- Ru3Pt2Ni (#8): DFT (PBEsol) volume 13.5 Å³ per atom
- ordered In0.6Ga0.2Al0.2Sb (#44): r2SCAN meta-GGA volume 32.7 Å³ per atom
- CdAlBiTe (#8): DFT-LDA volume 32.0 Å³ per atom
- ordered Sn0.8Ge0.2Te (#79): HSE06 hybrid DFT volume 31.4 Å³ per atom
- YBiO2I2 (#99): DFT-LDA volume 23.0 Å³ per atom
- Hf2PdAu3 (#99): r2SCAN meta-GGA volume 17.9 Å³ per atom
- ordered ZrSiTe0.5Se0.25S0.25 (#107): DFT (PBEsol) volume 19.3 Å³ per atom
- Ba3MoO6 (R-3): vdW-DF3-opt1 volume 18.2 Å³ per atom
- K3ScF6 (#12): PET-MAD-S 1.6 (machine-learned potential) volume 17.3 Å³ per atom
- Ti6CuGa2 (#189): DFT (PBEsol) volume 15.7 Å³ per atom
- ScAuZnAl (#216): r2SCAN+D3(BJ)-ATM+SOC volume 16.6 Å³ per atom
- ordered RbKZnSi0.5Ge0.5 (#38): HSE06 hybrid DFT volume 33.5 Å³ per atom
- BaAu3Tl3 (#59): HSE06 hybrid DFT volume 26.4 Å³ per atom
- LaPtGe2 (Cmcm): PET-OMAD-S (machine-learned potential) volume 20.7 Å³ per atom
- Y3Sc3In2N8 (P2/m): MACE-MPA-0 (machine-learned potential) volume 13.0 Å³ per atom
- AuAg4In (P3m1): PET-OMat-S (machine-learned potential) volume 18.9 Å³ per atom